Calculated properties

first intermediate in the aqueous cleavage of the Si-N bond of SiH(NH2)2-NHSiH3 (a cluster model of hydrogen-rich nitride or polysilazane) by HF, 3 further explicit waters, etchant at 1 mol/L, associative path; at this point: adduct by B3LYP-D4/C-PCM -> silicon–nitrogen separation along the bond to the leaving group 1.735 angstrom, internuclear separation R(Si–F) of the new bond 1.731 angstrom, entering group–reaction centre–leaving group bond angle 91 deg
reactant complex of the gas-phase reaction Ru(cyclo[CHCHCHCHN])(EtCp) + Si(OH)(OSiH3)3 → Ru(EtCp)(OH) + Si(OSiH3)3(cyclo[NCHCHCHCH]), singlet; second reactant: a molecular model of a lone silanol; surface modeled: silica by ωB97X-D3(BJ) -> d(Si–N) for the bond formed by the reaction 3.63 angstrom, MBO of the Si–N bond that forms in the reaction 0.00
fourth intermediate in the aqueous cleavage of the Si-N bond of Si(NHSiH3)(NH2)2-NH2 (a cluster model of silicon nitride) by HF with H3O⁺, 3 further explicit waters, etchant at 1 mol/L, its parts already together, associative path; at this point: adduct by B3LYP-D4/C-PCM -> silicon–nitrogen separation along the bond to the leaving group 1.958 angstrom
first transition state in the aqueous cleavage of the Si-N bond of SiCl(OH)2-NHSiH3 (a cluster model of nitride with leftover Cl) by water, 3 further explicit waters, in pure water, associative path; at this point: Si-O forms by B3LYP-D4/C-PCM -> silicon–nitrogen separation along the bond to the leaving group 1.704 angstrom, absolute value of the imaginary frequency 141 cm-1, incipient Si–O bond length 2.338 angstrom, angle between the forming bond and the leaving-group bond 80 deg
first intermediate in the wet etching of silicon nitride by HF2⁻(aq), modeled as Si-N bond breaking in the Si(NH2)2(OH)-NHSiH3 cluster, 3 further explicit waters, etchant at 1 mol/L, associative path; at this point: adduct by B3LYP-D4/C-PCM -> silicon–nitrogen separation along the bond to the leaving group 1.737 angstrom, internuclear separation R(Si–F) of the new bond 1.729 angstrom, entering group–reaction centre–leaving group bond angle 91 deg
fourth transition state in the aqueous cleavage of the Si-N bond of Si(NH2)F2-NHSiH3 (a cluster model of silicon nitride) by acid hydrolysis with H3O⁺, 3 further explicit waters, etchant at 1 mol/L, associative path; at this point: Si-O forms by B3LYP-D4/C-PCM -> silicon–nitrogen separation along the bond to the leaving group 1.934 angstrom, absolute value of the imaginary frequency 80 cm-1, incipient Si–O bond length 2.777 angstrom, angle between the forming bond and the leaving-group bond 83 deg
intermediate minimum on the reaction profile for Si–N scission by HF2⁻ in the water-solvated SiCN model cluster Si(NH2)3-N(CH3)2, 3 further explicit waters, etchant at 1 mol/L, associative path; at this point: adduct by B3LYP-D4/C-PCM -> silicon–nitrogen separation along the bond to the leaving group 2.073 angstrom, internuclear separation R(Si–F) of the new bond 1.732 angstrom, entering group–reaction centre–leaving group bond angle 177 deg
gaseous Si(NEt2)⁻, triplet, anion of: (diethylamido)silicon by ωB97X-D3(BJ) (remark: a ground state's spin is unsure; more diffuse functions might bind the anion more) -> Si–N distance 1.804 angstrom
second intermediate in the aqueous cleavage of the Si-N bond of SiH(NH2)2-NHSiH3 (a cluster model of hydrogen-rich nitride or polysilazane) by HF2⁻, 3 further explicit waters, etchant at 1 mol/L, associative path; at this point: adduct by B3LYP-D4/C-PCM -> silicon–nitrogen separation along the bond to the leaving group 1.835 angstrom
second intermediate in the aqueous cleavage of the Si-N bond of Si(NH2)2F-NHSiH3 (a cluster model of silicon nitride) by HF with H3O⁺, 3 further explicit waters, etchant at 1 mol/L, its parts already together, associative path; at this point: adduct by B3LYP-D4/C-PCM -> silicon–nitrogen separation along the bond to the leaving group 1.766 angstrom, internuclear separation R(Si–O) of the new bond 1.875 angstrom, entering group–reaction centre–leaving group bond angle 178 deg
first intermediate in the aqueous cleavage of the Si-N bond of SiH(NH2)2-NHSiH3 (a cluster model of hydrogen-rich nitride or polysilazane) by water, 3 further explicit waters, in pure water, associative path; at this point: adduct by B3LYP-D4/C-PCM -> silicon–nitrogen separation along the bond to the leaving group 1.742 angstrom, internuclear separation R(Si–O) of the new bond 1.755 angstrom, entering group–reaction centre–leaving group bond angle 94 deg
second intermediate in the aqueous cleavage of the Si-N bond of Si(NHSiH3)2F-NHSiH3 (a cluster model of silicon nitride) by HF with H3PO4, 3 further explicit waters, etchant at 1 mol/L, its parts already together, associative path; at this point: adduct by B3LYP-D4/C-PCM -> silicon–nitrogen separation along the bond to the leaving group 1.845 angstrom
gas-phase protolysis SiH3N(CH3)2 + N2H4 → SiH2(N(CH3)2)(NHNH2) + H2 by ωB97X-D3(BJ) -> newly formed Si–N bond distance in product 1 1.71 angstrom, BO_Mayer(Si–N) of the new bond in product 1 1.22, charge on Si in the first product from Hirshfeld population analysis 0.38 e, internuclear distance R(H–H) of the bond created in the second product 0.76 angstrom, Mayer bond order between the two newly bonded H atoms of the second product 1.00
fifth transition state in the aqueous cleavage of the Si-N bond of Si(NH2)F2-NHSiH3 (a cluster model of silicon nitride) by water, 3 further explicit waters, in pure water, associative path; at this point: 2 H transfers by B3LYP-D4/C-PCM -> silicon–nitrogen separation along the bond to the leaving group 1.876 angstrom, absolute value of the imaginary frequency 1184 cm-1
the fifth intermediate in the aqueous cleavage of the Si-N bond of Si(NH2)3-NH2 (a cluster model of silicon nitride) by water (helped by HF), 3 further explicit waters, etchant at 1 mol/L, associative path; at this point: adduct by B3LYP-D4/C-PCM -> silicon–nitrogen separation along the bond to the leaving group 1.982 angstrom, internuclear separation R(Si–O) of the new bond 1.664 angstrom, entering group–reaction centre–leaving group bond angle 86 deg
the second transition state in the aqueous cleavage of the Si-N bond of Si(OSi(OH)3)(OH)2-NHSiH3 (a cluster model of nitride with silica on it) by F⁻, 3 further explicit waters, etchant at 1 mol/L, associative path; at this point: 2 H transfers by B3LYP-D4/C-PCM -> silicon–nitrogen separation along the bond to the leaving group 1.891 angstrom, absolute value of the imaginary frequency 972 cm-1
second transition state in the aqueous cleavage of the Si-N bond of SiF3-NHSiH3 (a cluster model of silicon nitride) by F⁻, 3 further explicit waters, etchant at 1 mol/L, associative path; at this point: Si-O forms by B3LYP-D4/C-PCM -> silicon–nitrogen separation along the bond to the leaving group 1.748 angstrom, absolute value of the imaginary frequency 94 cm-1, incipient Si–O bond length 2.518 angstrom, angle between the forming bond and the leaving-group bond 82 deg
first intermediate in the aqueous cleavage of the Si-N bond of Si(NH2)3-NHSi(OH)3 (a cluster model of silicon nitride) by water, 3 further explicit waters, in pure water, associative path; at this point: adduct by B3LYP-D4/C-PCM -> silicon–nitrogen separation along the bond to the leaving group 1.754 angstrom, internuclear separation R(Si–O) of the new bond 1.758 angstrom, entering group–reaction centre–leaving group bond angle 93 deg
TS3 of the aqueous Si(NHSiH3)2F-NHSiH3 + H2F3⁻ reaction (Si–N cleavage, cluster model of SiN_x), 3 further explicit waters, etchant at 1 mol/L, associative path; at this point: Si-N breaks by B3LYP-D4/C-PCM -> silicon–nitrogen separation along the bond to the leaving group 2.556 angstrom, absolute value of the imaginary frequency 138 cm-1
the fifth transition state in the aqueous cleavage of the Si-N bond of Si(NH2)3-N(SiH3)2 (a cluster model of silicon nitride) by water (helped by HF), 3 further explicit waters, etchant at 1 mol/L, associative path; at this point: 2 H transfers by B3LYP-D4/C-PCM -> silicon–nitrogen separation along the bond to the leaving group 1.825 angstrom, absolute value of the imaginary frequency 1077 cm-1
third intermediate in the aqueous cleavage of the Si-N bond of Si(NH2)(OH)2-NH2 (a cluster model of silicon nitride) by OH⁻, 3 further explicit waters, etchant at 1 mol/L, associative path; at this point: adduct by B3LYP-D4/C-PCM -> silicon–nitrogen separation along the bond to the leaving group 1.760 angstrom
fourth transition state in the aqueous cleavage of the Si-N bond of Si(NH2)F2-NHSiH3 (a cluster model of silicon nitride) by HF with H3O⁺, 3 further explicit waters, etchant at 1 mol/L, its parts already together, associative path; at this point: Si-F forms and 2 H transfers by B3LYP-D4/C-PCM -> silicon–nitrogen separation along the bond to the leaving group 1.921 angstrom, absolute value of the imaginary frequency 91 cm-1, incipient Si–F bond length 2.442 angstrom, angle between the forming bond and the leaving-group bond 82 deg
second transition state in the aqueous cleavage of the Si-N bond of Si(NH2)2F-NHSiH3 (a cluster model of silicon nitride) by F⁻, 1 further explicit water, etchant at 1 mol/L, associative path; at this point: Si-N breaks and H transfer by B3LYP-D4/C-PCM -> silicon–nitrogen separation along the bond to the leaving group 2.920 angstrom, absolute value of the imaginary frequency 89 cm-1
sixth intermediate in the aqueous cleavage of the Si-N bond of Si(NHSiH3)2(OH)-NHSiH3 (a cluster model of silicon nitride) by HF with H3PO4, 3 further explicit waters, etchant at 1 mol/L, its parts already together, associative path; at this point: adduct by B3LYP-D4/C-PCM -> silicon–nitrogen separation along the bond to the leaving group 1.976 angstrom, internuclear separation R(Si–F) of the new bond 1.714 angstrom, entering group–reaction centre–leaving group bond angle 177 deg